Computed values

Q: What does mBEEF give for L10 PtPd (space group P4/mmm)?
A: The average volume per atom is 14.8 Å^3/atom.